DFT results

Task: estimate the PBEsol on HSE06 geometries result for a selenium-for-oxygen substitution in monoclinic gallium oxide (charge state +3, total spin 1/2, O site with CN = 3 (avg. O–Ga 1.91 Å), point group ≈ C1) (remark: this charge is never the stable one).
Answer: summed spin population Σρ(Ga) 0.04 electrons, summed spin population Σρ(O) 0.46 electrons and summed spin population Σρ(Se) 0.50 electrons